DFT results

Ir2RhMg6 [#164]
functional: r2SCAN meta-GGA
formation energy: -0.4 eV/atom

PuBaRbO4 [#107]
functional: r2SCAN meta-GGA
formation energy: -2.9 eV/atom

Cr4GaMnS8 [#216]
functional: r2SCAN meta-GGA
formation energy: -1.0 eV/atom

C15H13Cl2N5Zn [#15]
functional: r²SCAN+rVV10
formation energy: -0.1 eV/atom

C12H14AgN7O3 [#15]
functional: r²SCAN+rVV10
formation energy: -0.1 eV/atom

Ni2LaSrAs2 [#164]
functional: r2SCAN meta-GGA
formation energy: -1.0 eV/atom

SnSc2K2O6 [#12]
functional: r2SCAN meta-GGA
formation energy: -2.7 eV/atom

SnAu2Ca [#194]
functional: r2SCAN meta-GGA
formation energy: -0.6 eV/atom